Computed values

crystal; case; method; remark; total energy difference with respect to the polar Pca2_1 polymorph [meV per formula unit]
antipolar orthorhombic (Pbca) ZrO2 with Yb on 18.8% of the cation sites and compensating vacancies on 4.69% of the O sites; stress-free, one quasi-random Zr26Yb6O61 cell; HSE06 on r²SCAN+rVV10 geometries; "not checked against measurements; the polar phase is strongly distorted; a more distorted form of the stress-free antipolar phase is lower"; 4.1
tetragonal (P42/nmc) Hf0.5Zr0.5O2 doped with 3.12 at.% Ti (cation basis); stress-free, one quasi-random Zr16Hf15TiO64 cell; HSE06 on r²SCAN+rVV10 geometries; the same calculation in r2SCAN+rVV10 missed its lab check; 45.1
Ti-substituted ZrO2 (monoclinic, P21/c) with a Ti cation fraction of 6.25%; stress-free, one quasi-random Zr30Ti2O64 cell; DFT (r2SCAN); not checked against measurements; -52.2
HfO2:Sc,Ta (6.25 and 6.25 cat%, respectively) in the monoclinic P21/c phase; stress-free, one quasi-random Hf28Sc2Ta2O64 cell; HSE06 on r²SCAN+rVV10 geometries; not checked against measurements; -69.7
(Y, Sc)-codoped ZrO2 in the antipolar Pbca structure (3.12% and 3.12% cation substitution, respectively, with compensating vacancies at 1.56% of O sites); stress-free, one quasi-random Zr30YScO63 cell; DFT (r2SCAN); not checked against measurements; -6.1
tetragonal (P42/nmc) HfO2 with Fe on 12.5% of the cation sites and compensating vacancies on 3.12% of the O sites; stress-free, one quasi-random Hf28Fe4O62 cell; HSE06 on r²SCAN+rVV10 geometries; "the same calculation in r2SCAN+rVV10 missed its lab check; the tetragonal cell is distorted, and is tetragonal only on average"; -11.6
Hf0.5Zr0.5O2 in the tetragonal P42/nmc phase with 12.5% indium and 12.5% niobium substitution on the cation sublattice; stress-free, one quasi-random Hf12Zr12In4Nb4O64 cell; DFT-LDA; the same calculation in r2SCAN+rVV10 missed its lab check; 33.8
antipolar orthorhombic (Pbca) ZrO2 doped with 9.38 cat.% Mn, charge-compensated by oxygen vacancies on 4.69% of the O sites; stress-free, one quasi-random Zr29Mn3O61 cell; DFT (r2SCAN); "not checked against measurements; a more distorted form of the stress-free polar phase is lower"; -11.5
vacancy-compensated Mn-doped Hf0.5Zr0.5O2 (monoclinic, P21/c) with 9.38% Mn on cation sites and 4.69% vacancies on O sites; stress-free, one quasi-random Zr15Hf14Mn3O61 cell; DFT (PBEsol); not checked against measurements; -45.4
antipolar o-Hf0.5Zr0.5O2 (Pbca) with 3.12% of cation sites occupied by Gd and 3.12% by Ta; stress-free, one quasi-random Hf15Zr15GdTaO64 cell; DFT (r2SCAN); not checked against measurements; -13.1
antipolar orthorhombic (Pbca) Hf0.5Zr0.5O2 with Mg on 3.12% of the cation sites and compensating vacancies on 1.56% of the O sites; stress-free, one quasi-random Zr16Hf15MgO63 cell; DFT-LDA; not checked against measurements; -12.5
antipolar orthorhombic (Pbca) HfO2 with In on 3.12% of the cation sites and Nb on 3.12% of the cation sites; stress-free, one quasi-random Hf30InNbO64 cell; HSE06 on r²SCAN+rVV10 geometries; not checked against measurements; -12.8
t-phase ZrO2 (P42/nmc) with 12.5% La (cation-site basis) and 3.12% compensating O vacancies (O-site basis); stress-free, one quasi-random Zr28La4O62 cell; DFT (PBEsol); "the same calculation in r2SCAN+rVV10 missed its lab check; the polar phase is strongly distorted"; -30.8
yttrium and tantalum co-doped o-Hf0.5Zr0.5O2 (Pbcn), dopant contents 3.12% Y and 3.12% Ta of cation sites; stress-free, one quasi-random Hf15Zr15YTaO64 cell; DFT (PBEsol); not checked against measurements; 79.5
antipolar orthorhombic (Pbca) ZrO2 with Sm on 12.5% of the cation sites and compensating vacancies on 3.12% of the O sites; stress-free, one quasi-random Zr28Sm4O62 cell; HSE06 on r²SCAN+rVV10 geometries; "not checked against measurements; a more distorted form of the stress-free polar phase is lower"; -8.1
tetragonal (P42/nmc) ZrO2 doped with 9.38 at.% Ti (cation basis); stress-free, one quasi-random Zr29Ti3O64 cell; r²SCAN+rVV10; this method missed its lab check; 8.7